DFT results

We ran DFT-HSE06 on interstitial N in bixbyite In2O3 (Ia-3) (charge +1, spin 1, about C1 symmetry, nucleus: In with 6 O at 2.09 to 2.36 Å and 1 N at 2.33 Å, 2.33 Å from the atom with the most spin) (remark: the isotropic part lacks core polarization) and found that its ¹¹⁵In hyperfine A-tensor eigenvalue with the smallest absolute value is -23.9 MHz, its indium-115 hyperfine tensor eigenvalue with the second-largest absolute value is -33.9 MHz and its largest-magnitude principal value of the ¹¹⁵In hyperfine tensor is -36.1 MHz.